Relaxed structures from a DFT study of RuCpEt(CO)2 adsorbed on Si(100)-(2×1), with one H on each dimer atom

They can include metastable forms and reference structures, such as a clean host or a free molecule. Learned potentials proposed many of the starting structures, and made any amorphous part.

A slab (C9H34O2RuSi56), relaxed in r2SCAN+rVV10 with the first 32 atoms held:
102
Lattice="10.8715 0 0 0 10.8715 0 0 0 31" pbc="T T F"
H 0.806 0.806 5.006
H 6.239 0.804 5
H 1.912 1.912 5.006
H 7.35 1.914 5
H 3.524 3.524 5.006
H 8.957 3.522 5
H 4.63 4.63 5.006
H 10.068 4.632 5
H 0.804 6.239 5
H 6.242 6.242 5.006
H 7.348 7.348 5.006
H 1.914 7.35 5
H 3.522 8.957 5
H 8.959 8.959 5.006
H 4.632 10.068 5
H 10.066 10.066 5.006
Si 0 0 5.928
Si 5.436 0 5.928
Si 2.718 2.718 5.928
Si 8.154 2.718 5.928
Si 0 5.436 5.928
Si 5.436 5.436 5.928
Si 2.718 8.154 5.928
Si 8.154 8.154 5.928
Si 4.077 1.359 7.287
Si 9.513 1.359 7.287
Si 1.359 4.077 7.287
Si 6.795 4.077 7.287
Si 4.077 6.795 7.287
Si 9.513 6.795 7.287
Si 1.359 9.513 7.287
Si 6.795 9.513 7.287
Si 8.131 0.023 8.644
Si 5.458 2.696 8.644
Si 10.849 2.742 8.643
Si 8.177 5.414 8.642
Si 2.695 5.46 8.644
Si 0.024 8.131 8.645
Si 5.411 8.178 8.643
Si 2.74 10.848 8.644
Si 1.358 1.359 9.916
Si 4.077 4.078 9.919
Si 6.793 6.795 9.915
Si 9.515 9.514 9.919
Si 6.793 1.357 10.083
Si 9.515 4.08 10.082
Si 1.364 6.8 10.087
Si 4.072 9.509 10.085
Si 0.004 0 11.237
Si 2.718 2.716 11.231
Si 5.433 5.44 11.234
Si 8.151 8.155 11.228
Si 8.155 2.719 11.477
Si 0.004 5.44 11.483
Si 2.717 8.156 11.5
Si 5.43 10.868 11.482
Si 9.587 1.288 12.719
Si 3.995 1.429 12.724
Si 1.436 4.001 12.723
Si 6.721 4.151 12.715
Si 4.158 6.72 12.738
Si 9.437 6.875 12.719
Si 6.866 9.434 12.72
Si 1.281 9.594 12.74
Si 0.502 2.216 13.943
Si 4.938 3.213 13.933
Si 3.24 4.914 13.934
Si 7.651 5.939 13.932
Si 10.344 8.677 13.936
Si 8.647 10.376 13.933
Si 2.205 0.516 13.956
Si 5.954 7.643 13.95
H 0.12 2.601 15.336
H 5.313 2.841 15.331
H 2.876 5.263 15.338
H 8.03 5.552 15.326
H 10.681 8.309 15.342
H 8.271 10.749 15.33
H 2.58 0.167 15.357
H 5.613 8.016 15.353
O 2.792 8.153 15.469
H 10.817 5.523 15.742
C 2.242 7.771 16.412
C 0.016 5.573 16.819
H 1.788 4.272 17.266
H 9.182 6.896 17.367
C 1.005 4.921 17.623
C 10.027 6.298 17.673
Ru 1.273 7.181 17.861
H 4.425 8.401 17.852
C 0.935 8.939 18.327
O 0.685 10.03 18.602
H 3.546 6.281 18.87
C 4.022 8.383 18.866
C 0.734 5.245 18.979
C 10.48 6.103 19.019
H 3.554 9.353 19.048
C 3.05 7.235 19.069
H 4.873 8.3 19.552
H 1.313 4.924 19.831
H 10.03 6.52 19.906
H 2.697 7.219 20.104
